Simulation summary

Ba3Pt2Sb3(010) (space group Cmcm), slab: large; BEEF-vdW, on RPBE's structures; OH adsorption energy (BEEF-vdW) -0.98 eV; OOH adsorption energy (BEEF-vdW) 2.06 eV; BEEF-vdW adsorption energy difference (OH minus OOH) -3.038 eV